Calculated properties

[r2SCAN] InScGa2Al2N6 (Cm) (remark: doubtful: it includes the strain energy of another functional's geometry): mixing enthalpy with respect to Cm InGa3Al2N6 and Cm InSc3Al2N6 = 12.18 meV/atom